Task: estimate the RPBE on r2SCAN geometries result for V at an Ti site in a-Ti<sub>42</sub>Si<sub>8</sub>N<sub>50</sub> (site-averaged) (remark: not checked against measurements; a learned potential made the glass; sites were chosen for an easy hop of the host's atom).
Answer: binding energy of the solute–V_Ti pair at neighbouring sites (positive = bound) 0.06 eV

Q: What does r²SCAN give for Be at an Ti site in a-TiSi (site-averaged) (remark: not checked against measurements; a learned potential made the glass; only 1 site gave a value; sites were chosen for an easy hop of the host's atom)?
A: The binding energy of the solute–V_Ti pair at neighbouring sites (positive = bound) is -0.44 eV and the Q − Q<sub>self</sub> for the vacancy hop, with Ti as the self-diffusing atom (barrier difference less binding) is -0.16 eV.